Computed values

We ran HSE06 on r²SCAN geometries on a Zn atom (bonded to 4 O at 1.91 to 2.11 Å) in amorphous InGaZnO4 of low density (4.75 g/cm³) (defect-free, quenched sample 2) (remark: such values missed their lab check; a learned potential made the glass) and found that its ⁶⁷Zn quadrupolar coupling constant C_Q is 35.2 MHz.